Calculated properties

With DFT-HSE06, we obtain for Ta2VO6 [P42/mnm] (+1% biaxial strain in the (100) plane) (remark: not the ground state) a computed bandgap energy of 1.35 eV.
With optB88-vdW, we obtain for UAu2Si2 [I4/mmm] a reflectivity at 589 nm of 53.40 %, an index of refraction n for 589 nm light of 3.662, an optical extinction coefficient at a wavelength of 589 nm of 3.115, an index of refraction n for 193 nm light of 1.542 and an optical extinction coefficient at a wavelength of 193 nm of 2.298.
Calculations on InNi$_{3}$ [P6$_{3}$/mmc] with HSE12s yield an electronic DOS in a window of about ±0.2 eV centered on the Fermi energy of 0.359 states/eV per atom, a spin polarization near E$_{F}$ of -34.84 % and a highest spin moment of any atom of 0.901 Bohr magnetons.
With DFT-r2SCAN, we obtain for ZrAg$_{2}$Rb$_{2}$Se$_{4}$ [C222] (P = 1 GPa) a cell volume per atom of 29.3 Å3/atom.
With rVV10, we obtain for C6H4F4Br2N2 [P-1] a cell volume per atom of 13.2 Å3/atom.
With MS0, we obtain for SnPbS$_{2}$ [Amm2] (ε$_{biax}$ = -0.5% in the (001) plane) an electron effective mass m* of 0.21 m0.
With rSCAN, we obtain for BaAs$_{2}$O$_{6}$ [C2/c] (remark: doubtful: it includes the strain energy of another functional's geometry) a formation energy from the elements of -1.95 eV atom⁻¹.
With r2SCAN+D3(BJ)+SOC, we obtain for oxygen [Cmme] (remark: doubtful) a hole eff. mass (directional harmonic avg.) of 1.780 m0.
With DD-r2SCANH, we obtain for Cd$_{2}$BeTe$_{3}$ [Cmc2$_{1}$] an onset energy of strong light absorption (abs. coeff. 10/μm) of 3.450 eV, a reflectivity at 589 nm of 22.53 %, an index of refraction n for 589 nm light of 2.807, an optical extinction coefficient at a wavelength of 589 nm of 0.000, an index of refraction n for 193 nm light of 2.104 and an optical extinction coefficient at a wavelength of 193 nm of 2.539.
With DFT-PBEsol, we obtain for CoPd$_{3}$ [P6$_{3}$/mmc] (ε$_{biax}$ = -0.75% in the (0001) plane) a lattice strain Δd/d$_{0}$ of the (0001) planes of 0.633 %.
Calculations on WMn2B4 [Immm] (+4.5% biaxial strain in the (010) plane, other dimensions held) with DFT-r2SCAN yield a magnetic moment per atom of 0.73 μB/atom.
Calculations on Al$_{6}$CoGe$_{2}$ [P$\bar{6}$2m] (P$\bar{6}$2m chemical order, 50% hetero-pairs) with DFT-PBEsol yield an electronic DOS in a window of about ±0.4 eV centered on the Fermi energy of 0.269 states/eV per atom.
With SCAN+rVV10, we obtain for Ga3AlPAs3 [P3m1] (+2% biaxial strain in the (10-10) plane) a computed bandgap energy of 0.86 eV.
With AM05, we obtain for Be$_{4}$RbAs$_{3}$ [P4/mmm] a computed smallest direct gap of 0.753 eV.
With DFT-r2SCAN, we obtain for CdMgSn$_{2}$Pb$_{2}$Te$_{6}$ [C2] a density ρ of 6.798 g/cm^3, a mean NN distance of 3.066 Å, a lattice parameter a of 7.789 Å, a lattice constant b of 13.34 Å, a unit cell dimension c of 7.788 Å and a lattice angle β of the conventional cell of 110.2 deg.
Calculations on AlAg$_{7}$ [Fmmm] (shear strain of +1.5% between the [010] and [100] directions) with SG4 yield an electronic DOS in a window of about ±0.2 eV centered on the Fermi energy of 0.288 states/eV per atom.